compound & symmetry & system & theory & free-carrier plasma frequency ω$_p$ [eV] \\
\hline
Sb2 Sr1 & Fd$\bar{3}$m & wavelength: 532, thickness: 10 & PBEsol, from the optical spectrum & 7.12 \\
Li2PtGa & F-43m & - & r²SCAN, from the optical spectrum & 7.56 \\